Calculated properties

When BGa3P3Sb (space group #156) is calculated with DFT (PBEsol) (remark: without LO-TO splitting), the highest-frequency Γ mode without LO–TO splitting is 666 1/cm.

We ran HSE06 hybrid DFT on SrMn2P2 (space group Fmmm) and found that its near-Fermi-level density of states (DOS, window half-width ≈ 0.4 eV) is 0.193 states/eV per atom, its spin polarization P close to the Fermi level is -4.71 % and its max. atomic spin moment m_s is 4.432 Bohr magnetons.

When Ag3NbSeTe3 (space group #160) (in the unit cell of K3NbSeTe3) is calculated with r²SCAN0, the calculated bandgap energy is 2.49 eV.

We ran DFT (PBEsol) on Ge5Sb3 (space group #221) and found that its formation energy per atom is 0.16 eV per atom.

When AuGe (gold germanide) (space group #194) is calculated with HSE06 hybrid DFT (remark: without LO-TO splitting), the highest-frequency Γ mode without LO–TO splitting is 170 1/cm.

When NaHgBiS4 (sodium mercury bismuth sulfide) (space group #82) is calculated with DFT-LDA, the formation energy per atom is -0.26 eV per atom.

Experimentally, O2V (low-temperature phase, P21/c) has a highest zone-centre phonon of 710 cm⁻¹ (infrared-active, E perpendicular to a_m, infrared spectroscopy). When paramontroseite O2V is calculated with r2SCAN meta-GGA (remark: without LO-TO splitting), the highest-frequency Γ mode without LO–TO splitting is 611 1/cm.

We ran r2SCAN meta-GGA on ZnCd2HgS4 (space group P-42m) and found that its directionally averaged hole effective mass (harmonic mean) is 0.318 m₀, its maximum zone-centre vibrational frequency of the computational cell is 298.1 1/cm and its ΔH_mix relative to Cd3HgS4 (P-43m) and Zn3HgS4 (P-43m) is 4.522 meV atom⁻¹.